With B2GP-PLYP-D3(BJ)//ωB97X-D3(BJ), we obtain for the gas-phase dissociative ionization e⁻ + MoO2Cl2(py) → MoOCl2(py) + O⁺ + 2 e⁻ (py: pyridine) (remark: not checked against measurements; a ground state's spin is unsure) a thermodynamic threshold (T = 0 K) of 19.55 eV.
With CCSD(T)//ωB97X-D3(BJ), we obtain for I⁻ production by DEA to gas-phase TiClI with TiCl as the neutral fragment (remark: not checked against measurements) a thermodynamic threshold (T = 0 K) of 0.75 eV.
Calculations on the gas-phase dissociative ionization e⁻ + SnMe(NH2)2 → SnMe(NH2)⁺ + NH2 + 2 e⁻ with r2SCAN-D4//ωB97X-D3(BJ) (remark: not checked against measurements) yield a thermodynamic threshold (T = 0 K) of 9.52 eV.
With r2SCAN-D4//ωB97X-D3(BJ), we obtain for the gas-phase dissociative electron attachment e⁻ + GeCl3(OSiMe3) → GeCl3⁻ + OSiMe3 (remark: not checked against measurements) a thermodynamic threshold (T = 0 K) of 0.43 eV.
Calculations on the gas-phase dissociative ionization e⁻ + GeH2(PMe3) → GeH(PMe3) + H⁺ + 2 e⁻ with ωB97M-V//ωB97X-D3(BJ) (remark: not checked against measurements) yield a thermodynamic threshold (T = 0 K) of 16.41 eV.
With PBE0-D3(BJ)//ωB97X-D3(BJ), we obtain for the reaction GaH3(NH3)(g) + e⁻ → GaH2(NH3)⁺(g) + H(g) + 2e⁻ (remark: not checked against measurements) a thermodynamic threshold (T = 0 K) of 9.02 eV.
Calculations on the gas-phase dissociative ionization e⁻ + Zr(SiMe3)Cl3 → ZrCl3⁺ + SiMe3 + 2 e⁻ with PBE0-D3(BJ)//ωB97X-D3(BJ) (remark: not checked against measurements) yield a thermodynamic threshold (T = 0 K) of 10.18 eV.
With PBE0-D3(BJ)//ωB97X-D3(BJ), we obtain for I⁻ formation from gaseous MgI(OH) by electron-induced ion-pair dissociation, leaving Mg(OH)⁺ (remark: not checked against measurements) a thermodynamic threshold (T = 0 K) of 7.96 eV.
Calculations on the gas-phase dissociative electron attachment e⁻ + SiEt2Cl2 → SiEtCl2 + C2H5⁻ with B2GP-PLYP-D3(BJ)//ωB97X-D3(BJ) (remark: not checked against measurements) yield a thermodynamic threshold (T = 0 K) of 4.07 eV.
Calculations on Br⁻ formation from gaseous CoBr2 by electron-induced ion-pair dissociation, leaving CoBr⁺ with ωB97M-V//ωB97X-D3(BJ) (remark: not checked against measurements) yield a thermodynamic threshold (T = 0 K) of 8.86 eV.
With B2GP-PLYP-D3(BJ)//ωB97X-D3(BJ), we obtain for the reaction CuCl(OH)(g) + e⁻ → CuCl(g) + OH⁺(g) + 2e⁻ (remark: not checked against measurements; the double hybrid and the other functionals disagree) a thermodynamic threshold (T = 0 K) of 14.75 eV.
With ωB97M-V//ωB97X-D3(BJ), we obtain for the reaction YF3(g) + e⁻ → YF2⁺(g) + F(g) + 2e⁻ (remark: not checked against measurements) a thermodynamic threshold (T = 0 K) of 13.12 eV.
Calculations on the formation of the SbH2⁺/SH⁻ ion pair in electron collisions with free SbH2(SH) molecules with CCSD(T)//ωB97X-D3(BJ) (remark: not checked against measurements) yield a thermodynamic threshold (T = 0 K) of 8.81 eV.
With r2SCAN-D4//ωB97X-D3(BJ), we obtain for the gas-phase dissociative electron attachment e⁻ + Mg(OH)(OiPr) → Mg(OH)⁻ + OiPr (remark: not checked against measurements) a thermodynamic threshold (T = 0 K) of 2.83 eV.
With r2SCAN-D4//ωB97X-D3(BJ), we obtain for the gas-phase ion-pair formation e⁻ + MeCH=NH → HCNH⁺ + CH3⁻ + e⁻ (parent molecule: ethanimine) (remark: not checked against measurements) a thermodynamic threshold (T = 0 K) of 10.96 eV.
With B2GP-PLYP-D3(BJ)//ωB97X-D3(BJ), we obtain for the gas-phase dissociative ionization e⁻ + SnHEt → SnH + C2H5⁺ + 2 e⁻ (remark: not checked against measurements) a thermodynamic threshold (T = 0 K) of 10.19 eV.
Calculations on the gas-phase ion-pair formation e⁻ + Nb(OMe)2 → Nb(OMe)⁺ + OCH3⁻ + e⁻ with CCSD(T)//ωB97X-D3(BJ) (remark: not checked against measurements) yield a thermodynamic threshold (T = 0 K) of 9.89 eV.
Calculations on the gas-phase dissociative electron attachment e⁻ + InMe2Br → InMeBr⁻ + CH3 with ωB97M-V//ωB97X-D3(BJ) (remark: not checked against measurements) yield a thermodynamic threshold (T = 0 K) of 0.51 eV.
With CCSD(T)//ωB97X-D3(BJ), we obtain for the gas-phase dissociative electron attachment e⁻ + OiPr → Me2CO + H⁻ (parent molecule: isopropoxyl radical) (remark: not checked against measurements) a thermodynamic threshold (T = 0 K) of -0.30 eV.
With ωB97M-V//ωB97X-D3(BJ), we obtain for the gas-phase ion-pair formation e⁻ + SiI(NMe2) → SiI⁺ + NMe2⁻ + e⁻ (remark: not checked against measurements) a thermodynamic threshold (T = 0 K) of 10.58 eV.
With B2GP-PLYP-D3(BJ)//ωB97X-D3(BJ), we obtain for the gas-phase dissociative electron attachment e⁻ + As(OMe)3 → As(OMe)2⁻ + OCH3 (remark: not checked against measurements) a thermodynamic threshold (T = 0 K) of 2.44 eV.
Calculations on the gas-phase dissociative electron attachment e⁻ + SiH2FBr → SiHFBr⁻ + H with PBE0-D3(BJ)//ωB97X-D3(BJ) (remark: not checked against measurements) yield a thermodynamic threshold (T = 0 K) of 1.63 eV.
With B2GP-PLYP-D3(BJ)//ωB97X-D3(BJ), we obtain for the gas-phase ion-pair formation e⁻ + WCl4 → WCl3⁺ + Cl⁻ + e⁻ (remark: not checked against measurements; a ground state's spin is unsure) a thermodynamic threshold (T = 0 K) of 8.54 eV.
Calculations on the gas-phase ion-pair formation e⁻ + RuCp(allyl) → RuCp⁺ + allyl⁻ + e⁻ with ωB97M-V//ωB97X-D3(BJ) (remark: not checked against measurements) yield a thermodynamic threshold (T = 0 K) of 9.04 eV.